We ran hybrid DFT (HSE06) on a Te vacancy defect (VTe) in cadmium telluride (CdTe) (remark: shallow levels aren't counted) and found that its most positive stable charge state is 2 e and its lowest charge at which the defect is stable is 0 e.